α-gallium mononitride, Ca_Ga–V_N complex, charge +2, atom: Ca with 3 N at 2.22 to 2.26 Å, part of the defect by PBEsol ΔSCF on r2SCAN geometries (remark: such values missed their lab check, which had only other elements) → Ca 2p core-level shift with respect to Ca_Ga in the -1 charge state 2.35 eV